Formula; Symmetry; Method; Remark; top zone-centre optical mode [cm⁻¹]
Sc2S2Se; P-3m1; PBE+D3(BJ); without LO-TO splitting; 368